Task: estimate the DFT (PBE) result for orthorhombic HfWO5 (space group No. 31) (remark: doubtful: it includes the strain energy of another functional's geometry).
Answer: ΔHf -2.7 eV/atom

Task: estimate the PBE+D2 result for orthorhombic AlB5P6 (space group No. 38) (remark: doubtful: it includes the strain energy of another functional's geometry).
Answer: ΔHf 0.2 eV/atom